Relaxed structures from a DFT study of C on Hf's site near the interface of amorphous HfO2 on amorphous SiO2

They can include metastable forms and reference structures, such as a clean host or a free molecule. Learned potentials proposed many of the starting structures, and made any amorphous part.

A periodic cell (CHf39O150Si35, charge +2), relaxed in r2SCAN:
225
Lattice="11 0 0 0 11 0 0 0 24.3671" pbc="T T T"
O 6.961 3.772 0.014
Si 7.849 2.415 0.177
Hf 7.861 7.467 0.18
O 2.119 3.282 0.251
O 0.885 8.942 0.529
O 0.699 3.033 0.628
O 3.228 0.698 0.891
O 6.778 1.361 0.934
Hf 4.205 7.357 0.871
O 9.143 2.869 1.105
Hf 10.33 4.763 1.141
O 6.067 8.087 1.209
Hf 10.578 10.276 1.274
O 8.906 8.849 1.398
Hf 7.094 10.185 1.546
O 8.589 5.971 1.577
O 8.812 0.256 1.843
Hf 1.956 2.089 2.054
O 3.103 8.776 2.118
O 0.577 5.796 2.274
O 0.185 1.041 2.398
O 3.3 6.317 2.372
O 4.101 3.105 2.574
O 5.41 10.857 2.704
Hf 5.686 1.945 2.871
O 0.087 9.046 2.918
Hf 9.25 1.865 3.052
O 7.386 2.942 3.074
Hf 1.632 7.533 3.135
O 9.758 4.094 3.229
Hf 7.848 4.956 3.347
O 1.39 3.296 3.443
Hf 9.23 8.276 3.435
O 7.41 9.258 3.354
Hf 3.483 10.143 3.477
O 5.921 5.384 3.579
O 2.5 0.873 3.686
Hf 3.983 4.961 3.697
O 8.166 0.589 4.299
Hf 0.341 4.932 4.352
O 8.236 6.691 4.383
O 10.822 7.025 4.359
O 2.158 5.861 4.58
O 2.565 8.621 4.612
O 5.546 1.488 4.801
Hf 6.509 10.197 4.921
O 10.122 2.208 5.048
Hf 1.249 1.893 5.115
O 4.513 10.09 5.153
O 3.829 3.704 5.297
O 9.323 9.076 5.288
O 7.659 4.421 5.475
O 6.073 8.17 5.473
O 4.463 6.167 5.561
O 0.366 0.083 5.684
O 1.262 3.799 5.843
Hf 6.537 6.232 5.822
Hf 9.25 0.219 5.996
O 10.176 5.245 6.035
Hf 9.861 7.259 6.21
Hf 4.067 8.286 6.179
Hf 4.522 2.148 6.438
Hf 9.135 3.518 6.594
Hf 2.755 5.066 6.601
O 2.493 1.55 6.651
O 7.323 10.564 6.668
O 8.422 1.729 7.063
O 8.081 6.831 7.091
O 0.491 7.95 7.119
Hf 0.844 9.984 7.277
O 2.793 9.651 7.389
O 4.941 0.47 7.529
O 3.158 6.928 7.46
O 5.994 2.831 7.628
O 9.812 10.278 7.736
O 3.473 3.612 7.929
O 5.084 8.671 7.907
O 10.997 2.976 7.969
O 1.28 5.42 8.036
O 5.888 5.744 8.011
Hf 6.825 0.912 8.248
O 8.801 4.194 8.442
Hf 1.838 2.182 8.57
O 0.901 0.412 8.699
Hf 1.695 7.336 8.821
Hf 7.832 6.012 8.959
Hf 4.065 10.267 8.979
Hf 10.83 4.561 9.228
Hf 5.139 3.961 9.274
O 9.826 6.427 9.264
Hf 4.932 7.309 9.37
O 3.368 1.216 9.485
O 0.448 8.89 9.533
O 8.466 1.107 9.61
O 6.141 10.387 9.582
O 3.207 8.409 9.68
Hf 10.096 10.77 9.728
O 6.966 7.548 9.826
O 3.843 5.707 9.908
O 5.989 2.152 10.056
O 6.891 4.603 10.181
O 1.393 3.461 10.251
O 1.105 6.219 10.514
Hf 7.982 2.881 10.582
O 9.087 9.225 10.638
O 9.85 3.664 10.875
Hf 10.44 7.642 10.91
O 4.006 3.579 11.007
Hf 7.087 9.306 11.029
O 10.837 0.87 11.129
O 3.909 10.523 11.243
O 5.149 8.28 11.289
Hf 4.198 1.609 11.41
Hf 2.607 5.008 11.472
Hf 0.268 2.572 11.922
O 9.03 6.617 11.937
O 7.386 10.899 12.107
Si 4.211 9.257 12.209
O 2.37 1.86 12.326
O 7.864 2.437 12.441
O 0.387 7.974 12.563
O 5.448 1.526 12.897
O 1.047 4.324 12.949
Si 7.021 1.168 13.03
O 3.507 5.887 12.97
O 7.309 8.201 12.987
O 2.981 8.652 13.051
Si 8.449 7.059 13.363
O 5.276 9.731 13.371
O 0.337 1.863 13.784
Si 1.878 1.415 13.852
O 2.075 10.851 13.999
Si 0.108 7.66 14.12
O 7.75 5.892 14.222
Si 6.196 8.656 14.154
O 9.669 4.181 14.267
O 9.506 7.837 14.319
Si 0.265 4.594 14.408
Si 4.334 6.04 14.351
O 5.375 7.302 14.376
Si 2.384 9.344 14.41
O 7.48 0.888 14.541
O 5.081 4.618 14.586
O 0.475 6.175 14.588
O 2.812 2.211 14.877
O 1.032 8.67 14.961
Si 8.432 4.763 15.179
O 7.067 9.365 15.31
O 3.481 9.316 15.596
O 3.458 6.316 15.702
Si 7.639 10.856 15.75
O 7.23 3.821 15.757
O 0.743 3.925 15.79
Si 5.611 3.944 15.973
O 4.943 2.498 16.291
O 9.157 10.942 16.319
Si 3.396 2.041 16.378
O 9.167 5.412 16.462
O 0.271 1.503 16.841
O 3.079 0.545 16.866
O 6.695 0.328 16.96
Si 0.893 3.003 17.105
Si 3.339 9.979 17.071
O 5.074 4.895 17.195
Si 4.185 6.267 17.164
O 2.493 2.954 17.369
O 5.278 7.445 17.392
Si 9.981 0.735 17.474
O 2.264 9.118 17.918
O 4.677 9.907 17.913
Si 8.902 5.763 18.013
O 7.556 6.585 18.154
Si 6.13 10.467 18.181
O 9.13 1.896 18.26
O 3.063 6.544 18.302
O 0.161 3.552 18.45
O 10.121 6.659 18.546
Si 6.43 7.633 18.516
O 7.03 9.143 18.459
O 10.367 10.677 18.64
O 8.727 4.419 18.891
Si 2.513 7.924 18.996
Si 9.715 3.169 19.095
O 6.024 0.434 19.451
O 1.167 7.605 19.773
Si 10.607 7.321 19.924
O 5.902 7.32 20.021
O 3.553 8.474 20.123
Si 9.867 10.307 20.133
O 9.843 8.707 20.274
O 8.39 10.862 20.488
Si 7.033 0.705 20.649
O 9.8 2.869 20.713
O 7.296 2.281 20.772
Si 4.682 7.735 20.991
O 10.864 0.009 21.198
O 10.322 6.31 21.166
O 4.004 6.422 21.64
Si 8.488 2.9 21.668
O 6.256 0.27 22.005
O 8.101 4.408 22.099
O 5.284 8.766 22.122
O 2.945 4.012 22.313
O 5.45 4.329 22.302
O 1.371 1.757 22.465
Si 0.649 0.264 22.563
Si 4.099 5.165 22.635
Si 10.531 6.754 22.71
O 0.934 7.57 22.705
O 1.823 10.144 22.719
Si 5.879 10.024 22.892
Si 2.505 2.683 23.048
Si 6.822 4.71 23.042
O 8.48 2.033 23.081
O 3.831 1.631 23.317
O 9.311 7.66 23.256
O 6.795 6.242 23.48
Si 1.711 8.72 23.531
O 10.599 5.477 23.735
O 3.213 8.255 23.839
O 10.762 0.228 23.903
O 7.09 9.615 23.892
O 4.707 10.677 23.998
C 3.904 0.662 24.185
O 4.092 5.648 24.17

A periodic cell (CHf39O150Si35, charge +1, net moment 1 μB), relaxed in r2SCAN:
225
Lattice="11 0 0 0 11 0 0 0 24.3671" pbc="T T T"
Si 8.133 2.365 0.135
Hf 7.764 7.361 0.19
O 1.893 2.83 0.304
O 1.212 8.877 0.641
Hf 4.173 7.152 0.828
O 4.385 1.554 0.917
O 7.228 1.249 0.969
O 9.414 2.835 1.064
Hf 10.279 4.813 1.194
O 5.993 7.683 1.227
O 8.814 8.63 1.449
O 8.569 5.828 1.535
Hf 0.305 10.642 1.532
Hf 7.494 10.216 1.595
O 2.282 0.191 1.765
O 9.308 0.112 1.98
O 3.048 8.704 1.993
Hf 2.441 2.231 2.132
O 0.549 5.88 2.268
O 3.281 6.298 2.426
O 4.271 3.265 2.708
O 5.518 10.825 2.704
O 0.347 1.424 2.831
Hf 5.778 1.931 2.756
O 0.193 9.11 2.897
O 7.431 3.02 2.961
Hf 9.326 1.918 3.089
Hf 1.64 7.54 3.138
O 9.789 4.135 3.261
Hf 3.469 10.281 3.313
O 1.6 3.537 3.382
Hf 7.854 4.982 3.422
Hf 9.316 8.365 3.428
O 7.471 9.296 3.385
O 5.952 5.489 3.727
Hf 3.994 5.035 3.822
O 2.866 1.147 3.995
O 8.137 0.658 4.217
Hf 0.373 5 4.348
O 8.298 6.776 4.368
O 10.853 7.109 4.362
O 2.614 8.726 4.491
O 5.626 1.554 4.717
O 2.153 5.976 4.66
Hf 6.448 10.278 4.84
Hf 1.227 1.959 4.984
O 10.046 2.277 5.092
O 4.467 10.194 5.097
O 9.363 9.166 5.297
O 3.834 3.794 5.412
O 6.04 8.253 5.441
O 7.691 4.482 5.488
O 0.321 0.159 5.595
O 4.438 6.27 5.604
O 1.231 3.833 5.818
Hf 6.506 6.324 5.792
Hf 9.184 0.301 5.973
O 10.18 5.32 6.028
Hf 4.036 8.391 6.141
Hf 9.828 7.323 6.196
Hf 4.446 2.063 6.283
O 2.405 1.599 6.646
Hf 9.172 3.574 6.609
O 7.268 10.655 6.605
Hf 2.707 5.129 6.661
O 8.36 1.812 7.066
O 8.052 6.886 7.086
O 0.443 8.057 7.124
Hf 0.813 10.099 7.188
O 2.749 9.701 7.362
O 4.883 0.48 7.51
O 3.111 7.011 7.465
O 5.851 2.827 7.56
O 9.788 10.372 7.702
O 5.047 8.718 7.887
O 10.969 3.054 7.989
O 3.355 3.683 8.003
O 1.203 5.513 8.035
O 5.842 5.775 8.003
Hf 6.761 0.977 8.214
Hf 1.809 2.232 8.54
O 8.782 4.245 8.461
O 0.868 0.447 8.676
Hf 1.631 7.429 8.807
Hf 7.78 6.037 8.945
Hf 4.016 10.309 8.97
Hf 5.085 3.972 9.224
Hf 10.795 4.626 9.262
O 9.767 6.476 9.294
Hf 4.881 7.346 9.34
O 3.325 1.246 9.49
O 8.414 1.133 9.599
O 0.386 8.945 9.581
O 6.092 10.429 9.576
O 3.163 8.466 9.675
Hf 10.069 10.789 9.702
O 6.911 7.574 9.819
O 3.81 5.75 9.914
O 5.954 2.182 10.019
O 6.848 4.615 10.159
O 1.359 3.518 10.27
O 1.065 6.275 10.513
Hf 7.948 2.9 10.577
O 9.029 9.258 10.629
O 9.81 3.693 10.893
Hf 10.389 7.681 10.924
O 3.975 3.607 11
Hf 7.032 9.339 11.007
O 10.796 0.905 11.102
O 5.104 8.306 11.287
O 3.874 10.553 11.259
Hf 4.169 1.639 11.398
Hf 2.586 5.046 11.452
Hf 0.243 2.598 11.903
O 8.987 6.638 11.953
O 7.334 10.893 12.144
Si 4.166 9.276 12.211
O 2.343 1.856 12.32
O 7.827 2.433 12.439
O 0.33 7.994 12.591
O 5.413 1.546 12.899
O 1.025 4.342 12.938
Si 6.981 1.176 13.049
O 3.477 5.883 12.998
O 7.261 8.212 13
O 2.933 8.654 13.045
Si 8.399 7.069 13.374
O 5.213 9.735 13.396
Si 1.84 1.399 13.833
O 0.31 1.878 13.769
O 1.99 10.83 13.992
Si 0.054 7.656 14.139
O 9.649 4.171 14.249
O 7.716 5.881 14.222
Si 6.15 8.667 14.162
O 9.452 7.832 14.35
Si 0.244 4.59 14.39
Si 4.316 6.029 14.37
O 5.345 7.303 14.401
Si 2.326 9.332 14.407
O 7.426 0.898 14.576
O 5.071 4.604 14.592
O 0.43 6.17 14.6
O 2.804 2.142 14.871
O 0.988 8.652 14.987
Si 8.415 4.75 15.162
O 7.014 9.379 15.328
O 3.422 9.298 15.594
O 7.227 3.791 15.74
O 3.471 6.284 15.747
O 0.743 3.896 15.753
Si 7.631 10.852 15.77
Si 5.609 3.901 15.959
O 4.949 2.445 16.258
O 9.177 10.891 16.284
Si 3.401 1.989 16.366
O 9.159 5.396 16.441
O 0.298 1.451 16.804
O 3.089 0.508 16.909
O 6.774 0.309 17.055
Si 0.906 2.963 17.056
Si 3.347 9.936 17.081
O 5.083 4.822 17.208
Si 4.208 6.202 17.201
O 2.503 2.93 17.334
Si 10.016 0.67 17.444
O 5.319 7.355 17.459
O 4.731 9.845 17.836
Si 8.948 5.705 18.007
O 2.329 9.064 17.989
O 9.154 1.832 18.209
O 7.645 6.577 18.207
Si 6.153 10.408 18.224
O 3.089 6.473 18.343
O 0.167 3.518 18.389
O 7.038 9.081 18.511
O 10.227 6.51 18.552
Si 6.471 7.563 18.58
O 10.426 10.632 18.626
O 8.72 4.339 18.838
Si 9.733 3.109 19.032
Si 2.575 7.856 19.056
O 5.979 0.31 19.541
O 1.219 7.56 19.828
Si 10.663 7.222 19.926
O 5.964 7.215 20.083
Si 9.891 10.2 20.099
O 3.627 8.35 20.197
O 9.848 8.595 20.184
O 8.404 10.749 20.387
O 9.853 2.808 20.637
Si 7.066 0.576 20.679
O 7.352 2.147 20.79
Si 4.752 7.606 21.08
O 10.396 6.233 21.184
O 10.809 10.838 21.261
Si 8.566 2.819 21.614
O 4.1 6.259 21.702
O 8.091 4.309 22.009
O 6.428 0.133 22.097
O 5.366 8.681 22.171
O 1.332 1.658 22.331
O 2.862 3.89 22.406
O 5.43 4.094 22.377
Si 0.692 0.165 22.556
O 1.866 10.03 22.648
Si 4.083 4.961 22.676
Si 10.516 6.647 22.747
O 0.876 7.539 22.837
O 8.726 1.984 23.031
Si 6.839 4.562 23.006
Si 5.928 9.929 22.994
O 3.699 1.421 23.188
Si 2.371 2.557 23.153
O 9.253 7.485 23.26
O 6.767 6.09 23.421
Si 1.842 8.646 23.489
O 10.643 5.342 23.731
O 3.327 8.121 23.706
O 10.953 0.122 23.995
O 7.085 9.451 24.033
O 4.874 10.75 24.073
C 4.327 0.924 24.185
O 4.053 5.43 24.216
O 7.124 3.625 24.332

A periodic cell (CHf39O150Si35, charge +1, net moment 1 μB), relaxed in r2SCAN:
225
Lattice="11 0 0 0 11 0 0 0 24.3671" pbc="T T T"
O 5.309 10.552 0.031
Si 8.114 2.416 0.095
Hf 7.812 7.267 0.248
O 1.672 3.089 0.494
O 0.882 8.889 0.523
Hf 4.17 7.32 0.896
O 7.252 1.29 0.951
O 4.394 1.403 1.02
O 9.402 2.906 1.001
Hf 10.22 4.909 1.097
O 6.102 7.706 1.178
O 8.883 8.606 1.377
Hf 7.464 10.179 1.472
Hf 0.284 10.567 1.46
O 8.436 5.809 1.645
O 2.232 0.153 1.791
O 9.276 0.085 1.942
Hf 2.421 2.185 2.09
O 0.508 5.878 2.207
O 3.212 8.692 2.187
O 3.238 6.262 2.398
Hf 5.764 1.907 2.698
O 4.247 3.25 2.675
O 0.341 1.458 2.849
O 5.562 10.809 2.768
O 7.428 3.003 2.949
O 0.211 9.096 2.946
Hf 9.33 1.898 3.012
O 9.796 4.154 3.154
Hf 1.694 7.589 3.19
O 7.494 9.282 3.285
Hf 3.473 10.278 3.346
Hf 7.816 4.943 3.429
Hf 9.332 8.35 3.378
O 1.664 3.526 3.51
O 5.916 5.479 3.724
Hf 3.951 4.996 3.77
O 2.86 1.164 4.005
O 8.165 0.644 4.207
Hf 0.339 5 4.271
O 10.846 7.079 4.332
O 8.286 6.761 4.378
O 2.532 8.768 4.626
O 5.634 1.568 4.689
O 2.136 5.947 4.673
Hf 6.478 10.26 4.767
Hf 1.205 1.897 4.947
O 10.037 2.318 5.053
O 4.492 10.202 5.122
O 9.335 9.141 5.269
O 3.84 3.815 5.438
O 6.055 8.264 5.413
O 7.641 4.47 5.502
O 0.294 0.137 5.555
O 4.419 6.313 5.595
Hf 6.497 6.338 5.762
O 1.242 3.813 5.864
Hf 9.17 0.293 5.951
O 10.18 5.284 5.959
Hf 4.05 8.421 6.149
Hf 4.457 2.035 6.23
Hf 9.819 7.312 6.152
Hf 9.127 3.573 6.545
O 2.415 1.573 6.621
O 7.255 10.669 6.573
Hf 2.785 5.191 6.668
O 8.393 1.798 7.077
O 8.06 6.858 7.07
O 0.436 8.058 7.103
Hf 0.808 10.096 7.152
O 2.732 9.677 7.43
O 4.871 0.484 7.522
O 5.853 2.807 7.545
O 3.192 7.017 7.536
O 9.791 10.333 7.68
O 0.079 3.145 7.763
O 5.07 8.736 7.896
O 3.358 3.707 8.012
O 1.211 5.568 7.976
O 5.842 5.758 7.998
Hf 6.763 0.955 8.189
O 8.855 4.242 8.425
Hf 1.875 2.213 8.514
O 0.822 0.491 8.624
Hf 1.644 7.469 8.792
Hf 7.787 6.015 8.924
Hf 4.041 10.296 8.989
Hf 5.103 3.952 9.212
Hf 10.828 4.662 9.211
O 9.773 6.47 9.299
Hf 4.889 7.335 9.329
O 3.326 1.232 9.496
O 8.424 1.112 9.586
O 0.395 8.954 9.585
O 6.121 10.423 9.573
O 3.181 8.459 9.711
Hf 10.074 10.767 9.681
O 6.928 7.551 9.807
O 3.847 5.735 9.935
O 5.958 2.165 10.024
O 6.886 4.578 10.127
O 1.357 3.502 10.205
O 1.074 6.257 10.465
Hf 7.972 2.865 10.572
O 9.042 9.239 10.63
O 9.84 3.665 10.828
Hf 10.395 7.666 10.924
O 3.977 3.588 10.99
Hf 7.048 9.323 11.004
O 10.804 0.879 11.088
O 5.132 8.3 11.286
O 3.907 10.552 11.263
Hf 4.209 1.633 11.405
Hf 2.603 5.037 11.438
Hf 0.267 2.578 11.866
O 8.998 6.628 11.964
O 7.346 10.876 12.147
Si 4.189 9.267 12.21
O 2.361 1.854 12.303
O 7.869 2.407 12.437
O 0.372 7.936 12.576
O 5.447 1.551 12.909
O 1.008 4.335 12.914
O 3.488 5.861 12.988
O 7.274 8.208 13.008
O 2.952 8.646 13.036
Si 7.013 1.16 13.059
Si 8.417 7.072 13.385
O 5.226 9.729 13.402
O 0.323 1.872 13.74
Si 1.854 1.394 13.817
O 2.006 10.824 13.973
Si 0.084 7.632 14.13
Si 6.159 8.657 14.169
O 9.643 4.182 14.283
O 7.734 5.908 14.264
O 9.487 7.84 14.336
Si 0.247 4.571 14.383
Si 4.322 6.017 14.365
O 5.343 7.296 14.397
Si 2.344 9.327 14.396
O 7.455 0.879 14.587
O 5.093 4.603 14.597
O 0.451 6.149 14.61
O 2.82 2.132 14.857
O 1.006 8.644 14.969
Si 8.435 4.785 15.213
O 7.021 9.365 15.338
O 3.428 9.288 15.592
O 0.753 3.855 15.732
O 3.451 6.265 15.726
O 7.243 3.832 15.797
Si 7.642 10.834 15.79
Si 5.615 3.908 15.976
O 4.962 2.443 16.253
O 9.184 10.861 16.318
Si 3.414 1.978 16.356
O 9.202 5.445 16.482
O 0.308 1.419 16.829
O 3.093 0.497 16.892
Si 0.913 2.939 17.049
O 6.774 0.294 17.068
Si 3.338 9.923 17.081
O 5.049 4.817 17.213
Si 4.168 6.191 17.191
O 2.511 2.915 17.324
O 5.256 7.363 17.448
Si 10.027 0.638 17.477
O 4.719 9.837 17.84
Si 8.909 5.733 18.044
O 2.306 9.05 17.979
O 9.166 1.816 18.219
O 7.53 6.494 18.167
Si 6.15 10.378 18.227
O 3.05 6.459 18.332
O 0.171 3.522 18.37
O 7.037 9.04 18.471
Si 6.418 7.544 18.562
O 10.073 6.634 18.694
O 10.422 10.601 18.67
O 8.728 4.339 18.831
Si 9.74 3.109 19.017
Si 2.559 7.847 19.054
O 5.969 0.234 19.569
O 1.224 7.488 19.847
O 5.934 7.236 20.081
Si 10.662 7.258 20.052
O 3.614 8.38 20.17
Si 9.934 10.276 20.192
O 8.391 10.689 20.409
O 9.999 8.677 20.454
O 9.848 2.831 20.623
Si 7.054 0.521 20.704
O 7.343 2.096 20.744
Si 4.729 7.651 21.082
O 10.774 0.132 21.27
O 10.401 6.192 21.276
Si 8.534 2.803 21.563
O 4.043 6.345 21.727
O 8.043 4.297 21.902
O 6.448 0.102 22.138
O 5.346 8.683 22.2
O 5.372 4.202 22.393
O 1.19 1.953 22.5
O 2.747 4.118 22.544
Si 0.654 0.373 22.612
O 1.62 10.027 22.611
Si 4.045 5.08 22.744
Si 10.934 6.156 22.793
Si 6.832 4.621 22.926
O 1.083 7.272 22.888
O 8.694 2.009 22.994
Si 6.052 9.851 23.03
O 6.923 6.184 23.24
O 3.775 0.804 23.328
Si 1.528 3.345 23.26
O 0.323 4.586 23.346
Si 1.711 8.672 23.532
O 3.248 8.313 23.846
O 7.357 9.292 23.858
O 10.909 0.343 24.039
O 9.785 6.352 23.957
C 4.426 0.63 24.314
O 7.137 3.706 24.269
O 4.132 5.608 24.259

A periodic cell (CHf39O150Si35, charge -1, net moment 1 μB), relaxed in r2SCAN:
225
Lattice="11 0 0 0 11 0 0 0 24.3671" pbc="T T T"
Si 8.177 2.498 0.159
Hf 7.776 7.494 0.196
O 1.853 2.968 0.296
O 0.859 8.908 0.499
O 7.288 1.391 1.003
Hf 4.116 7.252 0.967
O 9.457 2.975 1.078
O 4.333 1.429 1.238
O 5.989 7.689 1.231
Hf 10.329 4.958 1.253
O 8.886 8.734 1.447
Hf 0.3 10.578 1.395
O 2.171 0.249 1.63
O 8.606 5.988 1.613
Hf 7.617 10.346 1.634
O 9.396 0.238 1.941
Hf 2.412 2.319 2.079
O 0.567 6.004 2.353
O 3.164 8.779 2.393
O 3.219 6.351 2.525
O 4.34 3.388 2.697
O 5.785 10.909 2.658
O 0.408 1.639 2.846
Hf 5.831 2.051 2.764
Hf 3.719 10.581 2.867
O 7.475 3.122 2.987
O 0.214 9.126 2.96
Hf 9.4 2.017 3.069
O 9.808 4.234 3.284
O 1.75 3.689 3.409
Hf 7.85 5.072 3.417
Hf 1.67 7.689 3.4
Hf 9.372 8.329 3.412
O 7.564 9.317 3.413
Hf 3.953 5.053 3.833
O 5.945 5.544 3.751
O 2.912 1.213 3.878
O 8.19 0.707 4.162
Hf 0.4 5.03 4.399
O 10.809 7.075 4.437
O 8.273 6.807 4.459
O 5.596 1.504 4.713
O 4.376 9.991 4.728
O 2.155 5.996 4.786
Hf 6.406 10.265 4.774
Hf 1.28 1.999 4.909
O 10.063 2.366 5.086
O 2.1 8.691 5.117
O 9.49 9.153 5.279
O 0.319 0.229 5.398
O 3.912 3.831 5.459
O 7.662 4.492 5.499
O 6.061 8.295 5.47
O 4.432 6.334 5.619
O 1.265 3.828 5.849
Hf 6.483 6.366 5.783
Hf 9.229 0.3 5.895
O 10.181 5.301 6.107
Hf 3.991 8.403 6.124
Hf 9.769 7.304 6.239
Hf 4.468 2.086 6.313
O 7.3 10.631 6.527
O 2.46 1.576 6.574
Hf 9.119 3.57 6.565
Hf 2.732 5.101 6.71
Hf 0.958 9.859 6.692
O 8.405 1.761 7.043
O 8.01 6.851 7.142
O 0.394 7.945 7.23
O 4.909 0.41 7.437
O 2.813 9.681 7.374
O 3.145 6.974 7.544
O 9.896 10.244 7.537
O 5.912 2.768 7.595
O 5.055 8.667 7.878
O 10.989 2.971 8.008
O 3.379 3.583 8.01
O 1.235 5.465 8.094
O 5.805 5.697 8.053
Hf 6.809 0.887 8.15
O 0.976 0.219 8.322
Hf 1.76 2.042 8.486
O 8.78 4.16 8.471
Hf 1.641 7.39 8.855
Hf 7.765 5.943 8.969
Hf 4.022 10.272 8.956
Hf 5.082 3.91 9.235
Hf 10.815 4.548 9.245
Hf 4.869 7.3 9.321
O 9.744 6.385 9.352
O 8.438 1.022 9.547
O 3.327 1.179 9.487
O 6.118 10.369 9.534
Hf 10.248 10.626 9.476
O 3.177 8.455 9.7
O 0.418 8.874 9.701
O 6.903 7.492 9.835
O 3.793 5.715 9.949
O 5.947 2.099 10.038
O 6.86 4.518 10.177
O 1.398 3.503 10.268
Hf 7.975 2.785 10.506
O 1.066 6.247 10.564
O 9.051 9.213 10.551
O 0.077 0.953 10.669
O 9.825 3.596 10.877
Hf 7.071 9.295 10.942
O 3.994 3.562 11.02
Hf 10.367 7.614 10.952
O 5.131 8.274 11.299
O 3.902 10.519 11.272
Hf 4.217 1.595 11.379
Hf 2.576 4.99 11.441
Hf 0.286 2.505 11.802
O 8.979 6.592 12.03
Si 4.184 9.237 12.212
O 7.299 10.801 12.158
O 2.383 1.8 12.317
O 7.889 2.315 12.384
O 0.293 8.006 12.622
O 5.439 1.529 12.91
O 0.966 4.246 12.925
Si 6.996 1.117 13.03
O 3.428 5.827 13.034
O 7.26 8.192 13.034
O 2.947 8.6 13.046
Si 8.385 7.054 13.432
O 5.181 9.711 13.436
O 0.277 1.718 13.652
Si 1.83 1.327 13.796
O 2.018 10.768 14.011
Si 0.044 7.622 14.157
Si 6.131 8.64 14.171
O 9.589 4.135 14.288
O 7.683 5.881 14.29
Si 0.191 4.535 14.358
Si 4.284 6.004 14.386
O 5.319 7.274 14.405
O 9.448 7.808 14.413
Si 2.352 9.267 14.416
O 7.432 0.859 14.568
O 5.049 4.586 14.62
O 0.402 6.113 14.564
O 2.731 2.108 14.87
O 1.022 8.576 15.011
Si 8.38 4.737 15.21
O 6.979 9.351 15.356
O 3.437 9.251 15.62
O 0.7 3.839 15.72
O 7.196 3.77 15.786
O 3.457 6.268 15.778
Si 7.597 10.827 15.778
Si 5.575 3.884 15.986
O 4.894 2.433 16.263
O 9.137 10.862 16.308
Si 3.349 1.961 16.354
O 9.122 5.399 16.484
O 0.251 1.425 16.803
O 3.057 0.476 16.896
Si 0.859 2.936 17.041
O 6.732 0.314 17.051
Si 3.339 9.91 17.097
O 5.064 4.812 17.237
Si 4.198 6.199 17.23
O 2.455 2.899 17.328
Si 9.968 0.658 17.459
O 5.299 7.362 17.489
O 4.709 9.863 17.886
Si 8.905 5.719 18.048
O 2.319 9.041 18.003
O 9.111 1.835 18.207
Si 6.142 10.423 18.247
O 7.584 6.56 18.268
O 0.124 3.514 18.365
O 3.093 6.466 18.384
O 7.036 9.093 18.498
O 10.163 6.56 18.58
Si 6.44 7.589 18.622
O 10.375 10.634 18.644
O 8.691 4.341 18.857
Si 9.7 3.107 19.036
Si 2.567 7.85 19.094
O 5.992 0.311 19.571
O 1.2 7.519 19.82
Si 10.637 7.239 19.964
O 5.938 7.31 20.137
O 3.597 8.387 20.23
Si 9.892 10.247 20.152
O 9.889 8.643 20.252
O 8.387 10.741 20.462
O 9.832 2.816 20.634
Si 7.045 0.57 20.752
O 7.34 2.143 20.821
O 10.326 6.244 21.198
Si 4.726 7.686 21.155
O 10.831 10.974 21.23
Si 8.548 2.855 21.622
O 4.076 6.348 21.773
O 8.074 4.355 21.958
O 6.376 0.147 22.15
O 1.463 1.715 22.289
O 5.314 8.731 22.273
O 5.445 4.218 22.431
Si 0.736 0.266 22.538
O 2.884 3.992 22.463
O 1.798 10.031 22.623
O 0.956 7.477 22.722
Si 4.087 5.058 22.762
Si 10.537 6.69 22.756
Si 6.876 4.676 23.006
O 8.728 2.072 23.053
Si 5.85 9.996 23.119
Si 2.45 2.614 23.193
O 9.313 7.574 23.293
O 3.771 1.619 23.38
O 6.864 6.213 23.37
Si 1.706 8.671 23.524
O 10.632 5.397 23.756
O 10.954 0.337 23.942
O 3.198 8.223 23.913
O 7.094 9.543 24.098
O 4.748 10.7 24.148
C 4.568 1.072 24.292
O 7.194 3.779 24.35
O 4.086 5.549 24.295
